compound & space group & system & theory & remark & heat of formation [eV/atom] \\
\hline
FeSe2I & C2/m & - & SOGGA & doubtful: it includes the strain energy of another functional's geometry & -0.20 \\
CuPd2V & Fmmm & - & MACE-MPA-0 (machine-learned potential) & - & -0.19 \\
Sc2GeI2 & R-3m & - & r²SCAN+D3(BJ) & - & -1.42 \\
SnHfSe2Te2 & C2/m & - & DFT-HSE06 & doubtful: it includes the strain energy of another functional's geometry & -0.70 \\
MoV2CrN4 & P3m1 & P3m1 ordering, 4% unlike pairs & AM05 & doubtful: it includes the strain energy of another functional's geometry & -1.12 \\
W2ZrNbC4 & P-1 & - & DFT-r2SCAN & - & -0.36 \\
ZnCuS2O8 & C2/m & - & DFT-r2SCAN & - & -1.39 \\
W2NbS3Se3 & P3m1 & - & HSE06+D3(BJ) & doubtful: it includes the strain energy of another functional's geometry & -0.87 \\
MnCu6O8 & Fm-3m & - & vdW-DF2 & doubtful: it includes the strain energy of another functional's geometry & -0.89 \\
KNaNb2O6 & Cm & - & DFT (LDA) & doubtful & -2.95 \\
MgAg2GeS4 & I-42m & - & DFT-PBEsol & - & -0.54 \\
SnAu4Sr & F-43m & - & RPA@r²SCAN & - & -0.40 \\
Nb2Co2Mn2O9 & P1 & - & PBE+U & - & -2.31 \\
Lu2C & P-3m1 & - & DFT-HSE06 & - & -0.40 \\
ZrIrCo4 & F-43m & - & DFT-PBEsol & - & -0.27 \\
Al3Ni3PtCo & P4mm & - & MACE-MPA-0 (machine-learned potential) & - & -0.52 \\
ZnLiKS2 & I-4m2 & - & DFT (LDA) & doubtful: it includes the strain energy of another functional's geometry & -1.24 \\
HfSn4S7Se3 & P3m1 & - & DFT (LDA) & doubtful: it includes the strain energy of another functional's geometry & -0.67 \\
C24H20ClNO2Te2 & P-1 & - & rVV10 & - & -0.10 \\
C26H16Te2 & P21/c & - & rVV10 & - & -0.01 \\
PbInTlCaBr6 & R3 & - & DFT-r2SCAN & - & -1.46 \\
W4HfTa & C2/m & - & N12 & doubtful: it includes the strain energy of another functional's geometry & -0.05 \\
Sc4SiS4 & Cc & - & PET-OMat-S (machine-learned potential) & - & -1.38 \\
CdNb2Ti & P42/mmc & - & AM05 & doubtful: it includes the strain energy of another functional's geometry & 0.11 \\